{"formula": "Si vacancy with 2 added H atoms near the HfO2/Si(001) interface", "case": "3.1 Å deep in Si, interface 1, top HfO2/Si(001) interface", "xc": "DFT-HSE06", "remark": "one site in one model; the passivant doesn't stay bonded at the defect; its depth differs with its charge", "net spin moment (charge state +2) [μB]": 0.00}
{"formula": "parallel bilayer GaS with AbbA BccB stacking", "case": "at 2 GPa vertical pressure, sites listed from the bottom up, capitals for anions", "xc": "rev-vdW-DF2", "remark": "not checked against measurements", "interlayer spacing between the facing atomic planes [Å]": 2.853, "electrostatic potential step (vacuum above minus below) [mV]": -28.8, "interlayer shear mode of rigid layers [cm-1]": 23.4, "interlayer breathing mode of rigid layers [cm-1]": 43.6, "mean electrostatic potential at the upper layer's atoms minus the lower's [mV]": -28.8}
{"formula": "GaAs (gallium arsenide)", "case": "S-N pair (S_As–N_As), charge 0, spin 1/2, about Cs symmetry, nucleus: Ga with 1 N at 2.05 Å and 3 As at 2.48 to 2.51 Å, 3.38 Å from the atom with the most spin", "xc": "DFT-HSE06", "remark": "this charge is never the stable one; probably depends on the cell's size; the isotropic part lacks core polarization", "isotropic ⁶⁹Ga hyperfine coupling a [MHz]": 305, "axial ⁶⁹Ga hyperfine coupling b (A∥ = a + 2b) [MHz]": 6.27}
{"formula": "W (tungsten)", "sg": "Im-3m", "case": "Y on W's site at the ⟨100⟩ edge dislocation, slip vector ⟨100⟩ on (011), line sense along ⟨011⟩, one defect per 8.9 Å of dislocation length", "xc": "DFT-PBEsol", "remark": "the same calculation in r2SCAN missed its lab check", "binding energy to the dislocation (positive if they attract) [eV]": 2.92}
{"formula": "In-Zn-O in the amorphous phase (In:Zn at. ratio 1:1)", "case": "H atom (neighbours In at 1.83 Å (which has 4 O), In at 2.13 Å (5 O); nearest O at 2.83 and 2.86 Å) at an O vacancy holding one H (charge 0; as H on metal; the missing O was bonded to 3 In; nearest metals In at 2.0 Å, In at 2.3 Å, Zn at 2.8 Å, In at 2.8 Å and Zn at 3.2 Å)", "xc": "HSE06 on r2SCAN geometries", "remark": "not checked against measurements; a learned potential made the glass; it may ionize in a larger cell; this form is never the stable one in HSE06", "isotropic ¹H hyperfine coupling [MHz]": 30.5, "principal ¹H hyperfine value (smallest in size) [MHz]": 28.8, "principal ¹H hyperfine value (middle in size) [MHz]": 29.3, "principal ¹H hyperfine value (largest in size) [MHz]": 33.5}
{"formula": "SiO(C6H5O)(OH)2⁻ (aq)", "case": "tetrahedral, singlet, ligand bound by 1 phenolic O; ligand, in any protonation state: phenolate", "xc": "ωB97M-V/SMD//B3LYP-D4 with 12 explicit outer waters", "total intrinsic atomic orbital charge on the outer waters [e]": -0.23}
{"formula": "an O vacancy near the interface of SiO2 on Si0.75Ge0.25(001) strained to Si", "case": "2.0 Å into the amorphous SiO2 from interface 1, total charge +1, reaction: among the atoms of Si-H-Si, a step that breaks Si-H and forms Si-Si and O-H", "xc": "HSE06 + transition-state theory with a kT/h prefactor", "remark": "one path at one site in one model; a more direct path may be much lower; not checked against measurements", "log10 of the zero-point-corrected forward rate per second (at 125 °C)": -20.4, "log10 of the zero-point-corrected forward rate per second (at 400 °C)": -6.6}
{"formula": "alpha-Al2O3", "sg": "R-3c", "case": "Mg on Al's site next to Mg on Al's site, charge 0, spin 1, about Ci symmetry, nucleus: O with 3 Al at 1.85 to 1.93 Å and 1 Mg at 2.04 Å, 2.55 Å from the atom with the most spin, mean of 2 alike", "xc": "DD-PBE0 on HSE06 geometries", "isotropic ¹⁷O hyperfine coupling a [MHz]": -3.45, "axial ¹⁷O hyperfine coupling b (A∥ = a + 2b) [MHz]": -3.71, "quadrupole coupling eQVzz/h of ¹⁷O [MHz]": 3.33, "net spin on the atom (in its Voronoi cell) [electrons]": 0.039}
{"formula": "ML WSe2", "case": "one impact of a neutral 25 eV H atom, θ = 0°, impact parameters 0.51 Å to the topmost Se and 1.48 Å to W 1.7 Å below the top, T = 0 K, depth z positive into the slab from the highest host atom, z < 0 above it", "xc": "r2SCAN molecular dynamics", "remark": "the pseudopotentials make the closest collision's repulsion too low; one trajectory, not a mean", "kinetic energy of the slab (at 15.5 fs) [eV]": 1.42, "kinetic energy of the slab (at 56 fs) [eV]": 0.66}
{"formula": "monoclinic zirconia", "case": "Pd dopant on a Zr site (Pd_Zr), total spin moment of 0 μB in the -2 charge state and 1 μB in the -3 charge state", "xc": "r2SCAN + one-dimensional multiphonon theory with HSE06 coupling", "remark": "other routes probably dominate; such values missed their lab check badly, and real capture can be far faster", "direct multiphonon capture cross-section at 300 K (electron capture at charge -2) [cm²]": 1.3e-21}
{"formula": "AlN (aluminum nitride)", "case": "Pd dopant on an Al site (Pd_Al), charge -1, spin 1, about Cs symmetry, nucleus: Pd with 4 N at 2.13 to 2.16 Å, part of the defect and with the most spin", "xc": "PBEsol on HSE06 geometries", "net spin on the atom (in its Voronoi cell) [electrons]": 0.996}
{"formula": "uncovered (110) face of molybdenum", "case": "band of the C-C stretch of CH bonded to two C and Co (the lower in wavenumber of 2 such; one mode per cell) at the reacting site after the step CoCp(CO)2 → Co(C5H5)(CO)* + CO*, A_cell = 1.1 nm²", "xc": "rev-vdW-DF2", "remark": "such values missed their lab check in r2SCAN+rVV10; the product may have lower forms", "harmonic wavenumber [cm-1]": 1100}
{"formula": "Cu(iPr-amd) adsorbed on Al-terminated θ-CuAl2(001) precovered with 0.5 iPr-amd per nm²", "case": "1.83 nm² cell, iPr-amd: N,N'-diisopropylacetamidinate", "xc": "RPBE//rev-vdW-DF2", "remark": "the same calculation in rev-vdW-DF2 missed its lab check on clean surfaces", "adsorption energy (negative if bound) [eV]": -2.65, "change in adsorption energy from the clean surface (positive if weaker) [eV]": 0.22}
{"formula": "Si2ON2", "sg": "Cmc21", "case": "P on Si's site", "xc": "DFT-r2SCAN", "distance from the P atom to its nearest neighbour, N (charge -3) [Å]": 1.74, "displacement of the P atom from the lattice site (charge -3) [Å]": 0.59}
{"formula": "gas-phase dissociative ionization e⁻ + Nb(iPr)F4 → NbF4 + iPr⁺ + 2 e⁻", "xc": "r2SCAN-D4//ωB97X-D3(BJ)", "remark": "not checked against measurements", "thermochemical threshold energy at 0 K [eV]": 9.51}
{"formula": "4H-silicon carbide", "sg": "P63mc", "case": "Sc-Mg pair (Sc_Si–Mg_Si), 4H polytype, charge 0, spin 3/2, on the hexagonal site of Si and the quasi-cubic site of Si, about Cs symmetry, nucleus: C with 3 Si at 1.85 to 1.86 Å and 1 Mg at 2.11 Å, 3.29 Å from the atom with the most spin, mean of 2 alike", "xc": "DFT-HSE06", "remark": "the ground state is unsure", "principal ¹³C hyperfine value (smallest in size) [MHz]": -0.60, "principal ¹³C hyperfine value (middle in size) [MHz]": -1.13, "principal ¹³C hyperfine value (largest in size) [MHz]": 38.9, "core-polarization part of the isotropic ¹³C hyperfine coupling [MHz]": -16.0}
{"formula": "bare β-Si3N4(0001)", "case": "surface Si atom (bonded to 3 N, and to O of the adsorbate; 0.2 Å below the adsorbate-free surface's top heavy atom) beside reacted iPrOH (split into C3H7O (on Si) and H (on N)), coverage 0.67 per nm²", "xc": "PBEsol ΔSCF on r2SCAN+rVV10 geometries", "remark": "its lab check passed, but had no case like this; the surface is metastable, as it has a lower form; other products may be lower", "core-level Si 2p3/2 binding energy (from the vacuum level of the adsorbate-free surface, calibrated to one measured line) [eV]": 107.13, "core-level Si 2p3/2 binding-energy shift (relative to the substrate's own line) [eV]": 0.41}
{"formula": "Ge(100)-(2×1), with one H on each dimer atom", "case": "surface Ge atom (bonded to 3 Ge, and to Al of the adsorbate; 0.1 Å above the adsorbate-free surface's top heavy atom) beside the adsorbed product of the step Ge-H* + AlMe3 → Ge-AlMe2* + CH4, coverage 0.78 per nm²", "xc": "r2SCAN+rVV10", "remark": "the product may have lower forms", "shortest bond length Ge-Ge [Å]": 2.46, "longest bond length Ge-Ge [Å]": 2.51, "bond length Ge-Al (to the adsorbate) [Å]": 2.47}
{"formula": "amorphous 5:1:6 indium-gallium-zinc oxide", "case": "O atom (bonded to 2 In and 1 Zn; 2.72 Å from the defect) at an O vacancy holding one H (charge +1; as H on metal; the missing O was bonded to 2 In and 2 Zn; nearest metals Zn at 1.7 Å, In at 2.0 Å, In at 2.6 Å, Zn at 2.8 Å and Zn at 3.0 Å)", "xc": "HSE06 on r2SCAN geometries", "remark": "such values missed their lab check; a learned potential made the glass", "quadrupole coupling C_Q of ¹⁷O [MHz]": 4.56}
{"formula": "interfacial As dangling bond (two Ga and one As back-bond) in Al2O3 on As-terminated GaAs(001)", "case": "1.6 Å into the GaAs from interface 2, the lower As-terminated (001) face of GaAs against Al2O3, total charge 0, reaction: As-H + H2O → As-OH + H2", "xc": "RPBE + transition-state theory with a kT/h prefactor", "remark": "one path at one site in one model; a route with other bond changes is lower; an end point may not be fully relaxed; more than one step, with one saddle converged; a lower spin state wasn't relaxed; not checked against measurements", "log10 of the zero-point-corrected reverse rate per second (at 125 °C)": -12.8, "log10 of the zero-point-corrected reverse rate per second (at 400 °C)": -2.0}
{"formula": "gaseous P(OEt)", "case": "name: ethoxophosphorus", "xc": "binary-encounter-Bethe (BEB) theory on G0W0 levels//ωB97X-D3(BJ)", "remark": "this method missed its lab check", "peak total electron-impact ionization cross section [Å²]": 11.1}
{"formula": "indium interstitial near the heterointerface of an amorphous HfO2 film on amorphous In3GaZn2O8", "case": "a-HfO2, 0.5 Å from interface 1, bonding 5 O (charge +3) / 5 O + 1 Zn (charge +1)", "xc": "DFT-r2SCAN", "remark": "one site in one model; one charge is only metastable; includes a wider rearrangement of the stack; the defect moves or rebonds away from this site; not converged with the cell's size; the same calculation in HSE06 missed its lab check", "transition level above valence band of amorphous In3GaZn2O8 (+3/+1) [eV]": 1.45}
{"formula": "gas-phase reaction Cr(Me-amd)3 → Cr(Me-amd)2 + Me-amd", "case": "Me-amd: N,N'-dimethylacetamidinato", "xc": "a collision-limit estimate on ωB97M(2)//PBE0-D3(BJ)", "remark": "not checked against measurements", "log10 of an upper bound on the high-pressure rate constant in s⁻¹ (200 °C)": -12.9, "log10 of an upper bound on the high-pressure rate constant in s⁻¹ (300 °C)": -7.2, "log10 of an upper bound on the high-pressure rate constant in s⁻¹ (400 °C)": -3.1}
{"formula": "monoclinic hafnium oxide", "sg": "P21/c", "case": "F-Ba pair (F_O–Ba_Hf), 3-fold Hf-coordinated O site, mean distance 2.08 Å, total magnetic moment 0 μB for q = +1 and 1 μB for q = 0", "xc": "DD-r2SCAN", "remark": "one charge is never the lowest (negative U); from an extrapolated curve; such values missed their lab check", "relaxation energy (charge +1, from the geometry of charge 0) [eV]": 2.63, "Huang Rhys factor (charge +1, from the geometry of charge 0)": 53}